rock-salt CsCl (Fm3̄m), lattice fixed to that of CsBr
functional: PBE0@PBE
calculated band gap: 6.71 eV
experiment: unstrained CsCl (CsCl type, Pm-3m): band gap 8.3 eV (mostly low-temperature values)

PdAuSn₈ (C222)
functional: r2SCAN+rVV10
calculated band gap: 0.00 eV

Fe₃O₄ (I4₁md)
functional: DFT (PBEsol)
magnetic moment: 0.00 Bohr magnetons per atom
experiment: Fe3O4 (Fd-3m): saturation moment per atom 0.586 μB (approximate)

TaN (I4₁md), +2% isotropic strain within the (001) plane
functional: SevenNet-0+D3(BJ) (machine-learned potential)
strain energy: 17.64 meV atom⁻¹
⟨σ∥⟩ (tension positive): 12.76 GPa

Sr₂TaSnO₆ (P4/mmm), external pressure of 2.5 GPa
functional: DFT (PBE)
remark: doubtful: the k-mesh, or the interpolation on it, may be too coarse
a: 4.095 Å
c lattice constant: 8.270 Å
crystal density: 6.838 g/cm^3
average distance from each atom to its closest neighbor: 2.195 Å
smallest first-neighbour distance of tantalum: 1.983 Å
maximum first-shell bond length around tantalum: 2.047 Å

PbZnSe₂ (R3̄m)
functional: MACE-MPA-0 (machine-learned potential)
C44: 22.56 GPa

WMoPtSi3 (Amm2)
functional: TPSS
remark: doubtful: it includes the strain energy of another functional's geometry
heat of formation: -0.15 eV per atom

Pb₂Ge₃C₅ (C2), lattice fixed to that of Pb₂Si₃C₅
functional: DFT (PBEsol)
conduction-band effective mass: 0.34 mₑ

In3Ga2P2As3 (R3m), +1% biaxial strain in the (0001) plane, other dimensions held
functional: HSE06 hybrid DFT
calculated minimum vertical band gap: 0.577 eV

SnPbGe₂ (R3m)
functional: DFT (PBE)
electronic DOS in a window of about ±0.2 eV centered on the Fermi energy: 0.130 states/eV per atom

Sr2TiHfO6 (I4/m)
functional: SevenNet-l3i5 (machine-learned potential)
remark: without LO-TO splitting
top zone-centre optical mode: 797 cm-1

Hg₃Sb₂ (Pn3̄m)
functional: DFT (PBE)
crystal density: 8.476 g/cm^3
average distance from each atom to its closest neighbor: 2.996 Å
a: 6.919 Å
average of the 6 shortest interatomic distances from the Sb site: 2.996 Å